Computed values

At the PBE level, NiCr2Sn2 (space group Pnma) shows a largest spin moment on one atom of 2.840 μB.
At the PBE+rVV10L level, ordered In0.5Ga0.5S (space group No. 187) (+2% biaxial strain in the (0001) plane, other dimensions held) shows a mean electron effective mass of 0.15 electron masses.
According to PBE, Mn6ZnGeC2 (space group No. 123) has a net magnetic moment of 0.83 μB per atom.
At the PBEsol level, SrZrO3 (space group Cmcm) shows an energy relative to the Pm-3m structure of -46.17 meV/atom.